Computed values

amorphous ternary oxide containing indium and zinc in a mole ratio of 5 to 1, In atom (bonded to 6 O at 2.10 to 2.33 Å), defect-free, quenched sample 7 by r2SCAN with semicore states (remark: such values missed their lab check, which had only other elements; a learned potential made the glass) => ¹¹⁵In quadrupole coupling C_Q (eQV_zz/h) -184 MHz
amorphous In-Ga oxide (In:Ga = 2:1), In atom (bonded to 6 O; 3.38 Å from the defect) (the lower in coupling of 2 such) at an O vacancy (charge 0; the missing O was bonded to 2 In and 1 Ga; nearest metals In at 1.7 Å, Ga at 1.9 Å, In at 2.4 Å, In at 3.4 Å and In at 3.4 Å) by r²SCAN (remark: such values missed their lab check, which had only other elements; a learned potential made the glass; it may ionize in a larger cell) => ¹¹⁵In quadrupole coupling C_Q (eQV_zz/h) -56 MHz, quadrupolar asymmetry 0.83